First-principles data

| Crystal | Space group | Case | Functional | Remark | Overall reaction energy per atom removed [eV] |
|---|---|---|---|---|---|
| ZnCl2(s) | Pna21 | etch reaction ZnCl2(s) + en(g) → ZnCl2(en)(g) (en = ethylenediamine) | RPBE//r²SCAN+rVV10 | only r2SCAN+rVV10 has a lab check's verdict | -0.65 |
| ScF3(s) | Pm-3m | etch reaction ScF3(s) + 2 CH4(g) → ScF(CH3)2(g) + 2 HF(g) | r²SCAN+rVV10 | - | 9.14 |
| α-AlF3(11-20) surface | - | reaction Al* + 3 F* + CO(g) → Al vacancy + AlF3(CO)(g) at a top Al atom (originally bonded to 5 F), periodic surface cell, 1.39 nm² in area | ωB97M-V//r²SCAN+rVV10 | not checked against measurements | 3.44 |
| ZnF2(s) | P42/mnm | etch reaction ZnF2(s) + HCOOH(g) → ZnF(HCOO)(g) + HF(g) | ωB97M-V//r²SCAN+rVV10 | only r2SCAN+rVV10 has a lab check's verdict | 2.54 |
| ZnO(s) | P63mc | etch reaction ZnO(s) + 2 HCl(g) + pyridine(g) → ZnCl2(py)(g) + H2O(g) (py = pyridine) | ωB97M-V//r²SCAN+rVV10 | only r2SCAN+rVV10 has a lab check's verdict | -1.12 |
| (111) facet of CaF2 | - | reaction Ca* + 2 F* + SiBr4(g) → Ca vacancy + CaFBr(g) + SiFBr3(g) at a top Ca atom (originally bonded to 7 F), periodic surface cell, 1.52 nm² in area | rev-vdW-DF2//r²SCAN+rVV10 | r2SCAN+rVV10 missed its lab check on which materials etch | 5.18 |
| MnCl2(10-14) | - | reaction Mn* + 2 Cl* + 2 CO(g) → Mn vacancy + MnCl2(CO)2(g) at a top Mn atom (originally bonded to 5 Cl), 1.58 nm² cell | rev-vdW-DF2//r²SCAN+rVV10 | not checked against measurements; another spin state is close in energy | 1.42 |
| (10-14) facet of NiCl2 | - | reaction Ni* + 2 Cl* + PMe3(g) → Ni vacancy + NiCl2(PMe3)(g) at a top Ni atom (originally bonded to 5 Cl), periodic surface cell, 1.44 nm² in area | rev-vdW-DF2//r²SCAN+rVV10 | not checked against measurements; a structure isn't fully relaxed; another spin state is close in energy; its electronic state is in doubt | 0.81 |
| SnO2(s) | P42/mnm | etch reaction SnO2(s) + 4 CH3COOH(g) → Sn(CH3COO)4(g) + 2 H2O(g) | HSE06-D3(BJ)//r²SCAN+rVV10 | only r2SCAN+rVV10 has a lab check's verdict | 0.55 |
| SnF4(s) | I4/mmm | etch reaction SnF4(s) + 3 HCl(g) → SnFCl3(g) + 3 HF(g) | HSE06-D3(BJ)//r²SCAN+rVV10 | only r2SCAN+rVV10 has a lab check's verdict | 0.34 |
| LaF3(0001) | - | reaction La* + 3 F* + 2 THF(g) → La vacancy + LaF3(THF)2(g) at a top La atom (originally bonded to 9 F), 1.33 nm² cell | HSE06-D3(BJ)//r²SCAN+rVV10 | not checked against measurements | 4.02 |
| HfF4(s) | C2/c | etch reaction HfF4(s) + 3 HBr(g) → HfFBr3(g) + 3 HF(g) | r²SCAN+rVV10 | - | 3.28 |
| Y2O3(s) | Ia-3 | etch reaction 1/2 Y2O3(s) + 3 HCOOH(g) → Y(HCOO)3(g) + 1.5 H2O(g) | HSE06-D3(BJ)//r²SCAN+rVV10 | only r2SCAN+rVV10 has a lab check's verdict | 0.69 |
| MgF2(110) | - | reaction Mg* + 2 F* + 2 HCOOH(g) → Mg vacancy + Mg(HCOO)2(g) + 2 HF(g) at a top Mg atom (originally bonded to 5 F), 1.58 nm² cell | r²SCAN+rVV10 | this method missed its lab check on which materials etch | 5.31 |
| (010) facet of YF3 | - | reaction Y* + 3 F* + 3 Hacac(g) → Y vacancy + Y(acac)3(g) + 3 HF(g) at a top Y atom (originally bonded to 8 F), periodic surface cell, 1.66 nm² in area | ωB97M-V//r²SCAN+rVV10 | r2SCAN+rVV10 missed its lab check on which materials etch | 5.03 |
| a-Al2O3 with 7.2 F/nm² | - | reaction Al* + 3 F* + NH3(g) → Al vacancy + AlF3(NH3)(g) at a top Al atom (originally bonded to 2 O and 2 F), periodic surface cell, 1.11 nm² in area | HSE06-D3(BJ)//r²SCAN+rVV10 | not checked against measurements; one patch of a glass that a learned potential made; the surface is metastable, as it has a lower form | 1.40 |
| surface-fluorinated monoclinic HfO2(-111) (F coverage: 18.3 atoms/nm²) | - | reaction Hf* + 4 F* + 2 HBr(g) → Hf vacancy + HfF2Br2(g) + 2 HF(g) at a top Hf atom (originally bonded to already come out onto the surface, 6.3 Å from its site, and has 6 F), rebuilt surface structure, A_cell = 1.31 nm² | ωB97M-V//r²SCAN+rVV10 | r2SCAN+rVV10 missed its lab check on which materials etch; the surface has many rebuilt forms, and lower ones may exist; the surface is metastable, as it has a lower form | 3.31 |
| chlorine-terminated m-HfO2(-111) with a Cl surface density of 9.2 nm⁻² | - | reaction Hf* + 4 Cl* + 2 CO(g) → Hf vacancy + HfCl4(CO)2(g) at a top Hf atom (originally bonded to 4 O and 3 Cl), periodic surface cell, 1.31 nm² in area | r²SCAN+rVV10 | not checked against measurements; includes the strain of a crowded layer; may include a rearrangement of the surface | 0.87 |
| InF3(01-12) | - | reaction In* + 3 F* + CH4(g) → In vacancy + InF2(CH3)(g) + HF(g) at a top In atom (originally bonded to 6 F), 1.17 nm² cell | HSE06-D3(BJ)//r²SCAN+rVV10 | r2SCAN+rVV10 missed its lab check on which materials etch | 5.15 |
| bixbyite-structure In2O3(111) fluorinated to 3.4 F per nm² | - | reaction In* + 3 F* + 2 Al(CH3)3(g) → In vacancy + InF(CH3)2(g) + 2 AlF(CH3)2(g) at a top In atom (originally bonded to 3 O and 3 F), periodic surface cell, 1.78 nm² in area | rev-vdW-DF2//r²SCAN+rVV10 | r2SCAN+rVV10 missed its lab check on which materials etch | 2.54 |
| (10-14) facet of MgCl2 | - | reaction Mg* + 2 Cl* + 2 THF(g) → Mg vacancy + MgCl2(THF)2(g) at a top Mg atom (originally bonded to 5 Cl), periodic surface cell, 1.56 nm² in area | HSE06-D3(BJ)//r²SCAN+rVV10 | not checked against measurements | 1.07 |
| bulk GaF3 | R-3c | etch reaction GaF3(s) + 3 HNMe2(g) → Ga(NMe2)3(g) + 3 HF(g) | r²SCAN+rVV10 | - | 4.43 |
| HfF4(100) with one added HfF4 unit | - | reaction Hf* + 4 F* + 4 Hacac(g) → Hf(acac)4(g) + 4 HF(g) at the added Hf atom (originally bonded to 6 F), 1.52 nm² cell | HSE06-D3(BJ)//r²SCAN+rVV10 | r2SCAN+rVV10 missed its lab check on which materials etch | 1.75 |
| fluorinated β-Ga2O3(010) with 11.6 F/nm² | - | reaction Ga* + 3 F* + SiBr4(g) → Ga vacancy + GaF2Br(g) + SiFBr3(g) at a top Ga atom (originally bonded to 3 F and 2 O), periodic surface cell, 1.37 nm² in area | RPBE//r²SCAN+rVV10 | r2SCAN+rVV10 missed its lab check on which materials etch; the surface is metastable, as it has a lower form | 1.20 |